According to SCAN0, NaAgTe (space group F-43m) has a theoretical electronic band gap of 2.21 eV. At the HSE06 level, Sc2Al3Ge (space group R-3m) shows a theoretical electronic band gap of 0.00 eV.